Relaxed structures from a DFT study of these cases:
- a layer of atomic H on the Al-terminated Al3Ti(110) surface; 10.0 H atoms/nm²
- subsurface interstitial H under the Al-terminated Al3Ti(110) surface
- inward diffusion of H at the Al-terminated Al3Ti(110) surface
- outward diffusion of H at the Al-terminated Al3Ti(110) surface
- the transition state for diffusion of H into the Al-terminated Al3Ti(110) surface

They can include metastable forms, forms that only their symmetry keeps from distorting, and reference structures, such as a clean host or a free molecule. Many lattices were held, and may come from another functional. Learned potentials proposed many of the starting structures, and made any amorphous part.

A slab (42 Al, 7 H and 12 Ti atoms), relaxed in rev-vdW-DF2 with the first 18 atoms held:
61
Lattice="9.1961 0 0 -4.0263 7.6053 0 0 0 24.3" pbc="T T F"
Al 4.598 0 5.5
Al 6.992 1.268 5.5
Al 0.191 2.535 5.5
Al 2.585 3.803 5.5
Al 4.979 5.07 5.5
Al -1.823 6.338 5.5
Ti 0 0 6.854
Al 2.394 1.268 6.854
Ti 4.789 2.535 6.854
Al -2.013 3.803 6.854
Ti 0.381 5.07 6.854
Al 2.776 6.338 6.854
Al 4.598 0 8.209
Al 6.992 1.268 8.209
Al 0.191 2.535 8.209
Al 2.585 3.803 8.209
Al 4.979 5.07 8.209
Al -1.823 6.338 8.209
Al -0.001 0.002 9.563
Ti 2.395 1.265 9.623
Al 4.788 2.536 9.567
Ti -2.011 3.798 9.625
Al 0.381 5.071 9.572
Ti 2.777 6.335 9.625
Al 6.992 1.261 10.934
Al 0.194 2.534 10.934
Al 2.585 3.798 10.94
Al 4.985 5.063 10.926
Al -1.821 6.332 10.936
Al 0.576 7.6 10.937
Al 2.403 1.25 12.315
Ti 4.797 2.515 12.27
Al 7.198 3.772 12.31
Ti 0.389 5.058 12.285
Al 2.791 6.314 12.317
Ti -4.013 7.586 12.257
Al 0.206 2.539 13.647
Al 4.989 5.026 13.631
Al 4.61 -0.001 13.656
Al 7.013 1.232 13.653
Al 2.569 3.802 13.661
Al -1.806 6.309 13.654
Al -3.939 7.445 14.935
Al 4.816 2.459 14.988
Ti 2.375 1.27 15.059
Ti 7.189 3.738 15.052
Al 0.407 5.071 15.053
Ti 2.827 6.327 15.056
H 0.939 1.097 16.324
Al 5.004 5.059 16.339
Al 0.513 7.551 16.349
Al 6.851 1.319 16.386
H 3.26 2.312 16.384
Al 0.106 2.688 16.403
Al 2.496 3.94 16.426
Al -1.817 6.274 16.368
H 3.381 7.281 16.587
H 6.827 4.451 16.668
H -3.27 6.214 17.419
H 5.462 0.91 17.507
H 1.218 3.437 17.595

A slab (42 Al, 7 H and 12 Ti atoms), relaxed in rev-vdW-DF2 with the first 18 atoms held:
61
Lattice="9.1961 0 0 -4.0263 7.6053 0 0 0 24.3" pbc="T T F"
Al 4.598 0 5.5
Al 6.992 1.268 5.5
Al 0.191 2.535 5.5
Al 2.585 3.803 5.5
Al 4.979 5.07 5.5
Al -1.823 6.338 5.5
Ti 0 0 6.854
Al 2.394 1.268 6.854
Ti 4.789 2.535 6.854
Al -2.013 3.803 6.854
Ti 0.381 5.07 6.854
Al 2.776 6.338 6.854
Al 4.598 0 8.209
Al 6.992 1.268 8.209
Al 0.191 2.535 8.209
Al 2.585 3.803 8.209
Al 4.979 5.07 8.209
Al -1.823 6.338 8.209
Al 4.791 2.536 9.55
Al 0 0.006 9.572
Ti 2.399 1.268 9.629
Ti -2.01 3.803 9.617
Al 0.383 5.068 9.582
Ti 2.777 6.335 9.626
Al 6.997 1.262 10.924
Al 2.587 3.799 10.935
Al 4.987 5.071 10.916
Al -1.821 6.343 10.943
Al 0.575 7.597 10.934
Al 0.195 2.533 10.954
Ti 4.807 2.52 12.218
Al 2.4 1.261 12.331
Al -1.997 3.793 12.293
Ti 0.39 5.061 12.325
Al 2.785 6.317 12.316
Ti 5.174 7.595 12.29
Al 6.989 1.26 13.612
Al 2.596 3.783 13.631
Al 4.994 5.03 13.615
Al 0.196 2.542 13.689
Al -1.807 6.307 13.671
Al 0.582 7.601 13.65
Al 4.777 2.493 14.926
Ti 7.187 3.741 14.994
Ti 2.826 6.32 15.033
Al 5.246 7.429 14.979
Ti 2.35 1.279 15.11
Al 0.443 5.007 15.181
H 0.775 1.06 16.18
Al 6.808 1.377 16.327
Al 2.605 3.824 16.27
Al 5.034 4.976 16.308
H 3.662 7.427 16.34
Al 0.485 7.59 16.322
Al -1.796 6.207 16.368
Al -0.008 2.734 16.626
H 2.77 2.14 16.739
H 6.833 4.327 16.661
H 5.941 6.143 17.395
H 5.523 0.891 17.476
H 0.368 2.798 18.194

A slab (42 Al, 7 H and 12 Ti atoms), relaxed in rev-vdW-DF2 with the first 18 atoms held:
61
Lattice="9.1961 0 0 -4.0263 7.6053 0 0 0 24.3" pbc="T T F"
Al 4.598 0 5.5
Al 6.992 1.268 5.5
Al 0.191 2.535 5.5
Al 2.585 3.803 5.5
Al 4.979 5.07 5.5
Al -1.823 6.338 5.5
Ti 0 0 6.854
Al 2.394 1.268 6.854
Ti 4.789 2.535 6.854
Al -2.013 3.803 6.854
Ti 0.381 5.07 6.854
Al 2.776 6.338 6.854
Al 4.598 0 8.209
Al 6.992 1.268 8.209
Al 0.191 2.535 8.209
Al 2.585 3.803 8.209
Al 4.979 5.07 8.209
Al -1.823 6.338 8.209
Al 0.001 0 9.57
Ti 2.392 1.271 9.618
Al 4.789 2.535 9.571
Ti 7.183 3.801 9.624
Al 0.383 5.066 9.562
Ti 2.777 6.336 9.625
Al 4.598 0.003 10.923
Al 6.995 1.262 10.942
Al 0.186 2.539 10.937
Al 2.585 3.808 10.938
Al 4.983 5.066 10.941
Al -1.824 6.339 10.923
Ti 0.002 0.008 12.277
Al 2.381 1.292 12.291
Ti 4.78 2.538 12.28
Al 7.18 3.795 12.309
Ti 0.375 5.079 12.255
Al 2.783 6.332 12.309
Al 4.591 0.003 13.624
Al -1.827 6.345 13.624
Al 7.017 1.28 13.674
Al 0.19 2.552 13.693
Al 2.565 3.81 13.698
Al 4.951 5.053 13.672
Ti 2.371 1.301 14.957
Ti 7.171 3.807 15.026
Al 0.337 5.141 14.996
Ti 2.77 6.345 15.026
Al 4.79 2.497 15.078
Al -4.008 7.582 15.074
Al -1.831 6.313 16.306
Al 0.592 7.594 16.309
Al 6.995 1.282 16.361
Al 0.202 2.529 16.407
Al 2.568 3.801 16.412
Al 4.963 5.069 16.356
H 2.043 1.909 16.644
H -1.558 3.161 16.652
H 3.046 5.601 16.655
H -0.691 1.353 17.401
H 1.081 3.728 17.41
H 4.044 3.859 17.397
H -0.573 6.866 17.462

A slab (42 Al, 7 H and 12 Ti atoms), relaxed in rev-vdW-DF2 with the first 18 atoms held:
61
Lattice="9.1961 0 0 -4.0263 7.6053 0 0 0 24.3" pbc="T T F"
Al 4.598 0 5.5
Al 6.992 1.268 5.5
Al 0.191 2.535 5.5
Al 2.585 3.803 5.5
Al 4.979 5.07 5.5
Al -1.823 6.338 5.5
Ti 0 0 6.854
Al 2.394 1.268 6.854
Ti 4.789 2.535 6.854
Al -2.013 3.803 6.854
Ti 0.381 5.07 6.854
Al 2.776 6.338 6.854
Al 4.598 0 8.209
Al 6.992 1.268 8.209
Al 0.191 2.535 8.209
Al 2.585 3.803 8.209
Al 4.979 5.07 8.209
Al -1.823 6.338 8.209
Ti 2.391 1.272 9.626
Al 4.788 2.535 9.567
Ti -2.014 3.805 9.622
Al 0.382 5.069 9.562
Ti 2.774 6.34 9.627
Al -4.026 7.604 9.573
Al 4.593 0.006 10.926
Al 6.992 1.271 10.939
Al 0.186 2.535 10.934
Al 2.584 3.808 10.934
Al 4.975 5.076 10.938
Al -1.825 6.344 10.937
Ti 9.189 0.012 12.288
Al 2.381 1.294 12.312
Ti 4.78 2.555 12.267
Al -2.023 3.819 12.311
Ti 0.366 5.088 12.252
Al 2.761 6.359 12.318
Al 4.588 0.044 13.63
Al 0.177 2.53 13.646
Al 7.009 1.271 13.659
Al 2.562 3.842 13.655
Al 4.969 5.071 13.662
Al -1.831 6.359 13.658
Al 0.314 5.208 14.939
Al 4.757 2.611 14.984
Ti -1.994 3.796 15.049
Al 9.179 0.002 15.06
Ti 2.392 1.329 15.054
Ti 2.731 6.354 15.062
H -0.574 3.978 16.323
Al 0.549 7.599 16.336
Al 7.084 1.137 16.421
Al 0.275 2.395 16.404
H 6.31 2.763 16.376
Al 2.706 3.786 16.372
Al 5.043 5.118 16.353
Al -1.828 6.396 16.369
H 2.801 0.633 16.667
H 2.423 5.489 16.681
H -0.392 6.446 17.424
H 4.151 4.111 17.482
H -0.839 1.645 17.594

A slab (42 Al, 7 H and 12 Ti atoms), relaxed in rev-vdW-DF2 with the first 18 atoms held:
61
Lattice="9.1961 0 0 -4.0263 7.6053 0 0 0 24.3" pbc="T T F"
Al 4.598 0 5.5
Al 6.992 1.268 5.5
Al 0.191 2.535 5.5
Al 2.585 3.803 5.5
Al 4.979 5.07 5.5
Al -1.823 6.338 5.5
Ti 0 0 6.854
Al 2.394 1.268 6.854
Ti 4.789 2.535 6.854
Al -2.013 3.803 6.854
Ti 0.381 5.07 6.854
Al 2.776 6.338 6.854
Al 4.598 0 8.209
Al 6.992 1.268 8.209
Al 0.191 2.535 8.209
Al 2.585 3.803 8.209
Al 4.979 5.07 8.209
Al -1.823 6.338 8.209
Ti 2.392 1.27 9.622
Al 4.789 2.534 9.567
Ti -2.014 3.806 9.626
Al 0.382 5.068 9.57
Ti 2.773 6.34 9.626
Al 5.17 7.604 9.567
Al 4.591 0.004 10.935
Al 6.991 1.271 10.93
Al 0.187 2.539 10.938
Al 2.582 3.807 10.938
Al 4.975 5.072 10.93
Al -1.824 6.345 10.934
Ti -0.007 0.02 12.269
Al 2.381 1.29 12.314
Ti 4.774 2.551 12.271
Al 7.172 3.821 12.308
Ti 0.37 5.089 12.276
Al 2.765 6.357 12.307
Al 4.583 0.003 13.649
Al 6.977 1.304 13.643
Al 4.958 5.103 13.642
Al -1.818 6.353 13.649
Al 0.182 2.547 13.665
Al 2.581 3.817 13.667
Al 9.129 0.088 14.996
Al 4.755 2.642 14.999
Ti 7.153 3.839 15.043
Al 0.368 5.098 15.023
Ti 2.766 6.383 15.041
Ti 2.393 1.27 15.05
Al 7.019 1.305 16.346
Al 4.936 5.07 16.345
H 1.494 0.231 16.365
H 3.772 1.438 16.351
Al 0.173 2.593 16.369
Al 2.547 3.856 16.371
Al -1.748 6.213 16.404
Al 0.64 7.474 16.405
H 7.49 3.122 16.662
H 3.178 5.709 16.662
H -0.682 1.438 17.427
H 3.977 3.911 17.43
H -0.476 6.701 17.579

A slab (42 Al, 7 H and 12 Ti atoms), relaxed in rev-vdW-DF2 with the first 18 atoms held:
61
Lattice="9.1961 0 0 -4.0263 7.6053 0 0 0 24.3" pbc="T T F"
Al 4.598 0 5.5
Al 6.992 1.268 5.5
Al 0.191 2.535 5.5
Al 2.585 3.803 5.5
Al 4.979 5.07 5.5
Al -1.823 6.338 5.5
Ti 0 0 6.854
Al 2.394 1.268 6.854
Ti 4.789 2.535 6.854
Al -2.013 3.803 6.854
Ti 0.381 5.07 6.854
Al 2.776 6.338 6.854
Al 4.598 0 8.209
Al 6.992 1.268 8.209
Al 0.191 2.535 8.209
Al 2.585 3.803 8.209
Al 4.979 5.07 8.209
Al -1.823 6.338 8.209
Al 0.001 0 9.571
Ti 2.396 1.266 9.624
Al 4.791 2.533 9.562
Ti -2.011 3.802 9.625
Al 0.382 5.07 9.571
Ti 2.774 6.342 9.619
Al 4.596 0.004 10.937
Al 6.995 1.275 10.937
Al 0.197 2.532 10.941
Al 2.585 3.806 10.924
Al 4.981 5.075 10.924
Al -1.818 6.332 10.942
Ti 9.19 0.005 12.281
Al 2.396 1.258 12.308
Ti 4.786 2.546 12.255
Al -2.002 3.799 12.311
Ti 0.388 5.079 12.282
Al 2.765 6.366 12.293
Al 2.585 3.811 13.623
Al 4.979 5.078 13.624
Al 4.603 0.018 13.694
Al 6.978 1.275 13.694
Al 0.166 2.52 13.675
Al -1.792 6.352 13.674
Ti 2.391 1.275 15.023
Al 4.749 2.612 14.991
Ti -2.014 3.813 15.026
Ti 2.758 6.378 14.961
Al 0.408 5.046 15.083
Al 5.179 7.571 15.081
Al 2.585 3.779 16.305
Al 5.007 5.06 16.307
Al 4.611 0.01 16.406
Al 6.988 1.269 16.405
Al 0.187 2.542 16.358
Al -1.818 6.358 16.358
H 2.433 6.99 16.646
H 2.854 0.638 16.654
H 7.405 3.064 16.66
H 5.5 1.201 17.404
H 8.473 1.345 17.395
H -0.304 6.43 17.393
H 3.845 4.324 17.461

A slab (42 Al, 7 H and 12 Ti atoms), relaxed in rev-vdW-DF2 with the first 18 atoms held:
61
Lattice="9.1961 0 0 -4.0263 7.6053 0 0 0 24.3" pbc="T T F"
Al 4.598 0 5.5
Al 6.992 1.268 5.5
Al 0.191 2.535 5.5
Al 2.585 3.803 5.5
Al 4.979 5.07 5.5
Al -1.823 6.338 5.5
Ti 0 0 6.854
Al 2.394 1.268 6.854
Ti 4.789 2.535 6.854
Al -2.013 3.803 6.854
Ti 0.381 5.07 6.854
Al 2.776 6.338 6.854
Al 4.598 0 8.209
Al 6.992 1.268 8.209
Al 0.191 2.535 8.209
Al 2.585 3.803 8.209
Al 4.979 5.07 8.209
Al -1.823 6.338 8.209
Ti 2.394 1.267 9.622
Al 4.789 2.534 9.572
Ti -2.016 3.807 9.624
Al 0.381 5.07 9.57
Ti 2.773 6.342 9.624
Al -4.025 7.604 9.572
Al 4.597 0 10.937
Al 6.993 1.282 10.939
Al 0.194 2.537 10.927
Al 2.581 3.802 10.926
Al 4.967 5.078 10.94
Al -1.822 6.338 10.938
Ti -0.005 0.033 12.284
Al 2.396 1.263 12.291
Ti 4.764 2.558 12.284
Al 7.152 3.832 12.303
Ti 0.374 5.082 12.275
Al 2.767 6.379 12.303
Al 0.101 2.543 13.618
Al 2.626 3.879 13.618
Al 4.577 0.012 13.668
Al 6.963 1.276 13.677
Al 4.985 5.097 13.677
Al -1.823 6.359 13.669
H 1.556 2.845 14.733
Ti 2.376 1.295 15.02
Ti -2.018 3.816 15.025
Ti 2.761 6.347 15.025
Al 9.17 0.045 15.083
Al 4.761 2.578 15.082
Al 0.344 5.134 15.071
Al 6.979 1.285 16.388
Al 0.132 2.553 16.415
Al 2.6 3.858 16.415
Al 4.969 5.09 16.388
Al -1.814 6.325 16.408
Al 0.575 7.592 16.407
H 2.776 0.542 16.596
H 7.483 3.125 16.66
H 3.158 5.703 16.659
H 8.4 1.429 17.508
H 4.054 3.996 17.507
H -0.381 6.509 17.519

A slab (42 Al, 7 H and 12 Ti atoms), relaxed in rev-vdW-DF2 with the first 18 atoms held:
61
Lattice="9.1961 0 0 -4.0263 7.6053 0 0 0 24.3" pbc="T T F"
Al 4.598 0 5.5
Al 6.992 1.268 5.5
Al 0.191 2.535 5.5
Al 2.585 3.803 5.5
Al 4.979 5.07 5.5
Al -1.823 6.338 5.5
Ti 0 0 6.854
Al 2.394 1.268 6.854
Ti 4.789 2.535 6.854
Al -2.013 3.803 6.854
Ti 0.381 5.07 6.854
Al 2.776 6.338 6.854
Al 4.598 0 8.209
Al 6.992 1.268 8.209
Al 0.191 2.535 8.209
Al 2.585 3.803 8.209
Al 4.979 5.07 8.209
Al -1.823 6.338 8.209
Al -0.002 0.004 9.565
Ti 2.392 1.271 9.624
Al 4.788 2.534 9.571
Ti -2.016 3.81 9.618
Al 0.383 5.069 9.566
Ti 2.775 6.339 9.624
Al 4.592 0.005 10.933
Al 6.992 1.273 10.933
Al 0.19 2.535 10.931
Al 2.586 3.802 10.935
Al 4.976 5.066 10.941
Al -1.819 6.343 10.934
Ti -0.006 0.009 12.289
Al 2.382 1.296 12.314
Ti 4.784 2.546 12.285
Al -2.023 3.825 12.302
Ti 0.371 5.091 12.272
Al 2.757 6.36 12.317
Al 0.218 2.637 13.647
Al 2.62 3.811 13.645
Al 4.562 0.024 13.651
H -0.507 0.966 13.686
Al 6.912 1.298 13.655
Al 4.97 5.055 13.667
Al -1.862 6.361 13.651
Ti -1.968 3.814 15.018
Al 0.275 5.249 14.953
Ti 2.708 6.296 15.045
Ti 2.369 1.306 15.055
Al 4.83 2.562 15.095
Al 5.152 7.454 15.205
Al 6.959 1.192 16.327
Al 0.208 2.342 16.348
H 1.818 5.212 16.341
Al 4.552 0.031 16.367
Al 2.703 3.663 16.394
H -0.636 3.906 16.382
Al 5.054 4.994 16.387
Al -1.81 6.328 16.386
H 2.761 0.612 16.675
H -0.362 6.457 17.449
H 8.253 1.558 17.493
H 3.961 4.209 17.57

A slab (42 Al, 7 H and 12 Ti atoms), relaxed in rev-vdW-DF2 with the first 18 atoms held:
61
Lattice="9.1961 0 0 -4.0263 7.6053 0 0 0 24.3" pbc="T T F"
Al 4.598 0 5.5
Al 6.992 1.268 5.5
Al 0.191 2.535 5.5
Al 2.585 3.803 5.5
Al 4.979 5.07 5.5
Al -1.823 6.338 5.5
Ti 0 0 6.854
Al 2.394 1.268 6.854
Ti 4.789 2.535 6.854
Al -2.013 3.803 6.854
Ti 0.381 5.07 6.854
Al 2.776 6.338 6.854
Al 4.598 0 8.209
Al 6.992 1.268 8.209
Al 0.191 2.535 8.209
Al 2.585 3.803 8.209
Al 4.979 5.07 8.209
Al -1.823 6.338 8.209
Ti 2.39 1.27 9.617
Al 4.787 2.535 9.586
Ti 7.18 3.805 9.627
Al 0.381 5.065 9.556
Ti 2.772 6.337 9.618
Al 5.169 7.604 9.563
Al 4.593 0.009 10.931
Al 6.988 1.277 10.945
Al 0.184 2.537 10.929
Al 2.585 3.802 10.94
Al 4.974 5.071 10.938
Al -1.826 6.338 10.931
Ti 0.363 5.096 12.237
Ti 9.187 0.013 12.259
Al 2.373 1.247 12.284
Ti 4.761 2.543 12.348
Al 7.17 3.81 12.316
Al 2.767 6.378 12.289
Al 0.197 2.55 13.646
Al 2.518 3.928 13.645
Al 7.016 1.285 13.685
Al 4.972 5.085 13.662
Al -1.811 6.367 13.655
Al 0.6 7.582 13.654
H 3.686 2.457 13.954
Al 0 0.039 15.017
Ti 2.456 1.353 15.029
Ti -1.964 3.837 15.042
Al 0.365 5.139 14.972
Ti 2.804 6.336 15.009
Al 4.934 2.527 15.353
Al 0.74 7.584 16.348
Al 7.142 1.247 16.406
Al 0.261 2.586 16.354
Al 2.734 3.838 16.402
Al 5.103 5.139 16.361
Al -1.695 6.398 16.36
H -1.497 3.176 16.65
H 2.304 5.537 16.613
H 2.223 0.544 16.667
H -0.635 1.441 17.48
H -0.244 6.666 17.47
H 4.129 4.265 17.551

A slab (42 Al, 7 H and 12 Ti atoms), relaxed in rev-vdW-DF2 with the first 18 atoms held:
61
Lattice="9.1961 0 0 -4.0263 7.6053 0 0 0 24.3" pbc="T T F"
Al 4.598 0 5.5
Al 6.992 1.268 5.5
Al 0.191 2.535 5.5
Al 2.585 3.803 5.5
Al 4.979 5.07 5.5
Al -1.823 6.338 5.5
Ti 0 0 6.854
Al 2.394 1.268 6.854
Ti 4.789 2.535 6.854
Al -2.013 3.803 6.854
Ti 0.381 5.07 6.854
Al 2.776 6.338 6.854
Al 4.598 0 8.209
Al 6.992 1.268 8.209
Al 0.191 2.535 8.209
Al 2.585 3.803 8.209
Al 4.979 5.07 8.209
Al -1.823 6.338 8.209
Ti 2.391 1.273 9.62
Al 4.788 2.536 9.567
Ti 7.181 3.804 9.625
Al 0.383 5.066 9.577
Ti 2.777 6.339 9.625
Al -4.025 7.603 9.567
Al 4.595 -0.001 10.917
Al 6.991 1.269 10.934
Al 0.182 2.544 10.939
Al 2.582 3.81 10.943
Al 4.982 5.072 10.937
Al -1.82 6.338 10.926
Ti -0.001 0.024 12.268
Al 2.381 1.287 12.297
Ti 4.774 2.545 12.268
Al 7.171 3.808 12.317
Ti 0.37 5.089 12.31
Al 2.786 6.339 12.312
Al 4.619 0.006 13.59
Al -1.842 6.315 13.61
Al 6.973 1.317 13.656
Al 0.178 2.538 13.666
Al 2.592 3.807 13.676
Al 4.96 5.076 13.658
Al 9.141 0.057 14.981
Ti 2.367 1.249 14.999
Al 4.739 2.546 15.048
Ti 7.154 3.854 15.067
Al 0.402 5.076 15.137
Ti 2.771 6.385 15.06
H -0.771 7.308 15.228
H 1.416 0.238 16.322
Al 4.703 0.043 16.392
Al 7.096 1.309 16.355
Al 0.252 2.603 16.362
Al 2.604 3.797 16.393
Al 4.942 5.061 16.35
Al -1.745 6.211 16.468
H 7.027 3.048 16.716
H 3.182 5.685 16.669
H -0.603 1.556 17.455
H 4.026 3.922 17.462
H -0.465 6.846 17.548

A slab (42 Al, 7 H and 12 Ti atoms), relaxed in rev-vdW-DF2 with the first 18 atoms held:
61
Lattice="9.1961 0 0 -4.0263 7.6053 0 0 0 24.3" pbc="T T F"
Al 4.598 0 5.5
Al 6.992 1.268 5.5
Al 0.191 2.535 5.5
Al 2.585 3.803 5.5
Al 4.979 5.07 5.5
Al -1.823 6.338 5.5
Ti 0 0 6.854
Al 2.394 1.268 6.854
Ti 4.789 2.535 6.854
Al -2.013 3.803 6.854
Ti 0.381 5.07 6.854
Al 2.776 6.338 6.854
Al 4.598 0 8.209
Al 6.992 1.268 8.209
Al 0.191 2.535 8.209
Al 2.585 3.803 8.209
Al 4.979 5.07 8.209
Al -1.823 6.338 8.209
Ti 2.4 1.271 9.631
Al 4.79 2.533 9.569
Ti 7.178 3.799 9.633
Al 0.381 5.051 9.566
Ti 2.769 6.35 9.63
Al -4.011 7.596 9.566
Al 7.033 1.272 10.907
Al 0.2 2.544 10.942
Al 2.582 3.807 10.93
Al 4.977 5.076 10.928
Al -1.834 6.336 10.941
Al 0.542 7.576 10.903
Ti 9.177 0.02 12.284
Al 2.38 1.276 12.313
Ti 4.774 2.557 12.276
Al -2.009 3.812 12.317
Ti 0.376 5.102 12.287
Al 2.785 6.32 12.307
H 5.618 0.974 12.375
Al 2.588 3.807 13.647
Al 7.047 1.268 13.745
Al 0.184 2.551 13.659
Al 4.954 5.074 13.651
Al -1.859 6.37 13.653
Al 0.53 7.573 13.737
Ti 2.382 1.304 15.035
Ti 7.175 3.815 15.045
Al 0.298 5.123 15.031
Ti 2.722 6.357 14.997
Al 4.79 2.578 15.071
Al 5.137 7.604 15.106
Al 5.007 5.105 16.333
H 1.822 5.309 16.308
Al 4.581 0.076 16.406
Al 6.991 1.266 16.43
Al 0.166 2.525 16.359
Al 2.67 3.704 16.389
Al -1.794 6.364 16.365
H 2.652 0.573 16.666
H 7.51 3.094 16.663
H -0.727 1.406 17.475
H 3.927 4.274 17.519
H -0.297 6.523 17.451

A slab (42 Al, 7 H and 12 Ti atoms), relaxed in rev-vdW-DF2 with the first 18 atoms held:
61
Lattice="9.1961 0 0 -4.0263 7.6053 0 0 0 24.3" pbc="T T F"
Al 4.598 0 5.5
Al 6.992 1.268 5.5
Al 0.191 2.535 5.5
Al 2.585 3.803 5.5
Al 4.979 5.07 5.5
Al -1.823 6.338 5.5
Ti 0 0 6.854
Al 2.394 1.268 6.854
Ti 4.789 2.535 6.854
Al -2.013 3.803 6.854
Ti 0.381 5.07 6.854
Al 2.776 6.338 6.854
Al 4.598 0 8.209
Al 6.992 1.268 8.209
Al 0.191 2.535 8.209
Al 2.585 3.803 8.209
Al 4.979 5.07 8.209
Al -1.823 6.338 8.209
Al 9.179 0.012 9.564
Ti 2.396 1.264 9.631
Al 4.788 2.556 9.565
Ti -2.01 3.811 9.631
Al 0.384 5.064 9.565
Ti 2.766 6.34 9.632
Al 4.621 0.04 10.899
Al 7.004 1.277 10.941
Al 0.184 2.538 10.935
Al 2.586 3.808 10.935
Al 4.964 5.066 10.941
Al -1.87 6.341 10.899
Ti -0.002 0.011 12.277
Al 2.361 1.327 12.312
Ti 4.779 2.542 12.277
Al 7.171 3.814 12.31
Ti 0.369 5.091 12.274
Al 2.772 6.353 12.311
H -0.468 6.673 12.261
Al 4.602 0.054 13.72
Al 7.002 1.29 13.663
Al 0.171 2.546 13.677
Al 2.585 3.824 13.676
Al 4.952 5.074 13.664
Al -1.872 6.364 13.719
Ti 2.385 1.283 15.022
Ti -2.023 3.836 15.023
Ti 2.753 6.364 15.024
Al 9.162 0.045 15.079
Al 4.771 2.587 15.078
Al 0.357 5.117 15.075
Al 4.576 0.028 16.406
Al 6.981 1.302 16.375
Al 0.172 2.564 16.384
Al 2.571 3.833 16.383
Al 4.958 5.099 16.375
Al -1.833 6.37 16.404
H -1.63 3.142 16.639
H 3.11 5.651 16.64
H 2.75 0.594 16.651
H 8.443 1.415 17.445
H 4.042 3.952 17.444
H -0.368 6.487 17.472

A slab (42 Al, 7 H and 12 Ti atoms), relaxed in rev-vdW-DF2 with the first 18 atoms held:
61
Lattice="9.1961 0 0 -4.0263 7.6053 0 0 0 24.3" pbc="T T F"
Al 4.598 0 5.5
Al 6.992 1.268 5.5
Al 0.191 2.535 5.5
Al 2.585 3.803 5.5
Al 4.979 5.07 5.5
Al -1.823 6.338 5.5
Ti 0 0 6.854
Al 2.394 1.268 6.854
Ti 4.789 2.535 6.854
Al -2.013 3.803 6.854
Ti 0.381 5.07 6.854
Al 2.776 6.338 6.854
Al 4.598 0 8.209
Al 6.992 1.268 8.209
Al 0.191 2.535 8.209
Al 2.585 3.803 8.209
Al 4.979 5.07 8.209
Al -1.823 6.338 8.209
Al 0.362 4.96 9.489
Ti 2.391 1.277 9.629
Al 4.79 2.57 9.564
Ti -2.015 3.809 9.634
Al 5.167 7.604 9.576
Ti 2.748 6.333 9.656
H 1.205 6.064 10.739
Al 6.997 1.281 10.949
Al 0.196 2.536 10.94
Al 2.622 3.781 10.945
Al 4.993 5.084 10.948
Al -1.821 6.369 10.931
Al 4.534 0.166 10.952
Ti 0.405 5.131 12.188
Ti 0.018 0.035 12.29
Al 2.379 1.328 12.347
Ti 4.799 2.573 12.301
Al -1.996 3.838 12.318
Al 2.845 6.347 12.363
Al 4.614 0.045 13.656
Al 7.037 1.299 13.685
Al 0.193 2.574 13.669
Al 2.605 3.842 13.676
Al 4.995 5.071 13.692
Al -1.815 6.383 13.653
Al 0.358 5.169 14.904
Ti -1.964 3.838 15.038
Ti 2.766 6.341 15.05
Al 9.178 0.004 15.115
Ti 2.388 1.339 15.069
Al 4.847 2.574 15.121
Al 6.977 1.249 16.38
Al 0.193 2.478 16.392
Al 2.679 3.796 16.397
Al 5.054 5.1 16.383
Al -1.775 6.352 16.354
Al 0.582 7.594 16.355
H 2.783 0.585 16.664
H -1.075 3.661 16.659
H 2.402 5.508 16.671
H -0.315 6.44 17.409
H 8.301 1.489 17.516
H 4.109 4.133 17.516

A slab (42 Al, 7 H and 12 Ti atoms), relaxed in rev-vdW-DF2 with the first 18 atoms held:
61
Lattice="9.1961 0 0 -4.0263 7.6053 0 0 0 24.3" pbc="T T F"
Al 4.598 0 5.5
Al 6.992 1.268 5.5
Al 0.191 2.535 5.5
Al 2.585 3.803 5.5
Al 4.979 5.07 5.5
Al -1.823 6.338 5.5
Ti 0 0 6.854
Al 2.394 1.268 6.854
Ti 4.789 2.535 6.854
Al -2.013 3.803 6.854
Ti 0.381 5.07 6.854
Al 2.776 6.338 6.854
Al 4.598 0 8.209
Al 6.992 1.268 8.209
Al 0.191 2.535 8.209
Al 2.585 3.803 8.209
Al 4.979 5.07 8.209
Al -1.823 6.338 8.209
Ti 2.393 1.271 9.625
Al 4.788 2.535 9.57
Ti -2.016 3.808 9.621
Al 0.381 5.068 9.559
Ti 2.773 6.336 9.628
Al 5.171 7.601 9.579
Al 4.596 0.004 10.931
Al 6.994 1.266 10.925
Al 0.188 2.53 10.921
Al 2.583 3.8 10.941
Al 4.973 5.076 10.945
Al -1.826 6.35 10.936
Ti 0.357 5.083 12.248
Ti -0.008 0.014 12.315
Al 2.394 1.284 12.317
Ti 4.785 2.551 12.279
Al 7.173 3.819 12.298
Al 2.765 6.33 12.322
Al 4.579 0.048 13.642
Al 6.984 1.244 13.607
Al 0.218 2.535 13.6
Al 2.584 3.83 13.671
Al 4.971 5.054 13.68
Al -1.826 6.358 13.658
Al 0.338 5.199 14.922
Ti -1.953 3.812 14.997
Ti 2.375 1.336 15.07
Al 4.851 2.554 15.076
Ti 2.739 6.346 15.077
H -1.165 2.215 15.243
Al 5.145 7.563 15.165
H -0.525 4.046 16.284
Al 0.524 7.582 16.34
Al 6.948 1.198 16.413
Al 2.73 3.788 16.375
Al 5.093 5.049 16.384
Al -1.843 6.38 16.368
Al 0.29 2.398 16.461
H 2.873 0.706 16.693
H 2.378 5.472 16.687
H -0.438 6.413 17.42
H 4.138 4.128 17.525
H 8.242 1.723 17.564
